According to r2SCAN+rVV10, Tl₂UBr₈ in No. 12 has a formation energy per atom of -1.08 eV per atom.
At the DFT (r2SCAN) level, ScNiPdAl in No. 216 shows a formation energy per atom of -0.76 eV per atom.
According to DFT (r2SCAN), SrCaMg2In4 in R-3m has a formation energy per atom of -0.37 eV per atom.
At the DFT (r2SCAN) level, CaMg₃Zn₈ in No. 160 shows a formation energy per atom of -0.19 eV per atom.
According to DFT (r2SCAN), NiSiAsP2 in Cm has a formation energy per atom of -0.21 eV per atom.
At the DFT (r2SCAN) level, Nb₆WRh in No. 139 shows a formation energy per atom of -0.14 eV per atom.
At the r2SCAN+rVV10 level, RbHgBrF₂ in No. 11 shows a formation energy per atom of -1.82 eV per atom.
At the DFT (r2SCAN) level, Sr₆CuZn₅ in No. 65 shows a formation energy per atom of -0.11 eV per atom.
At the r2SCAN+rVV10 level, Sc₂H₂BrCl₃ in No. 156 shows a formation energy per atom of -1.81 eV per atom.
According to DFT (r2SCAN), IrPd₃As₈ in No. 148 has a formation energy per atom of -0.38 eV per atom.
According to DFT (r2SCAN), Ti₅Ru₆Al in No. 71 has a formation energy per atom of -0.86 eV per atom.
At the DFT (r2SCAN) level, La₂Cu₃ZnSn₄ in No. 115 shows a formation energy per atom of -0.51 eV per atom.
According to r2SCAN+rVV10, MnRh₂Te₄ in No. 227 has a formation energy per atom of -0.45 eV per atom.
At the DFT (r2SCAN) level, CoPd₁₂In₃ in No. 123 shows a formation energy per atom of -0.35 eV per atom.
At the DFT (r2SCAN) level, SrPdAuSi₂ in No. 119 shows a formation energy per atom of -0.64 eV per atom.
At the DFT (r2SCAN) level, CeCu6O8Cl in Fm-3m shows a formation energy per atom of -1.32 eV per atom.
According to DFT (r2SCAN), La₂Zn₂Ge₃ in No. 63 has a formation energy per atom of -0.63 eV per atom.
At the r2SCAN+rVV10 level, C12H25NO13 in P1 shows a formation energy per atom of -0.62 eV per atom.
At the r2SCAN+U level, Rb3CdNi2F9 in P-3m1 shows a formation energy per atom of -2.68 eV per atom.
According to r2SCAN+rVV10, BSCCO-2212 (Sr₂CaBi₂Cu₂O₈) in No. 37 has a formation energy per atom of -1.95 eV per atom.
At the r2SCAN+rVV10 level, CaAgSeBr in R-3m shows a formation energy per atom of -1.47 eV per atom.
At the DFT (r2SCAN) level, Yb3Ir3Ga8 in Immm shows a formation energy per atom of -0.65 eV per atom.
At the DFT (r2SCAN) level, SrYAgS₃ in No. 62 shows a formation energy per atom of -1.85 eV per atom.
At the r2SCAN+rVV10 level, C₄H₆FN₃Zn in No. 122 shows a formation energy per atom of -0.39 eV per atom.
According to DFT (r2SCAN), PdPtSb2 in P-3m1 has a formation energy per atom of -0.45 eV per atom.
According to DFT (r2SCAN), Hf2BiAs in R3m has a formation energy per atom of -0.68 eV per atom.
At the DFT (r2SCAN) level, Li₃PuTi₂S₆ in No. 12 shows a formation energy per atom of -1.69 eV per atom.
According to DFT (r2SCAN), ScRhSn₂ in No. 63 has a formation energy per atom of -0.63 eV per atom.
At the DFT (r2SCAN) level, Ba₂Pd₂In₃ in No. 12 shows a formation energy per atom of -0.65 eV per atom.
At the DFT (r2SCAN) level, Ba₅SrAg₃ in No. 12 shows a formation energy per atom of -0.10 eV per atom.
According to r2SCAN+U, K2SrPuBr6 in P21/c has a formation energy per atom of -2.08 eV per atom.
At the r2SCAN+rVV10 level, Sr₅InSe₆ in No. 12 shows a formation energy per atom of -2.02 eV per atom.